formula  symmetry  system  theory  remark  result
α-Al2O3  R-3c  C on O's site next to Zr on Al's site, charge 0, spin 1/2, about C1 symmetry, nucleus: Al with 6 O at 1.85 to 1.98 Å, 4.56 Å from the atom with the most spin  DFT-HSE06  -  ²⁷Al C_Q 2.17 MHz; η_Q 0.45; Voronoi spin population of the atom 0.003 electrons; s-projected spin magnetization within the atom's PAW sphere 0.001 electrons; l = 1 component of the spin population in the atom's PAW sphere 0.001 electrons; d contribution to the site's PAW-sphere spin magnetisation 0.001 electrons
wurtzite AlN  P63mc  Sc on Al's site next to a vacancy of N, charge 0, spin 1/2, about Cs symmetry, nucleus: Al with 4 N at 1.86 to 1.90 Å, 3.26 Å from the atom with the most spin, mean of 2 alike  r2SCAN on HSE06 geometries  the sign means little, as η is near 1  ²⁷Al C_Q 2.29 MHz